formula	space group	method	volume [A^3/atom]
cubic Li₄NiF₇	F-43m	SevenNet-0 (machine-learned potential)	13
rhombohedral SnGe₂Sb₂Te₆	R3m	r²SCAN+rVV10	31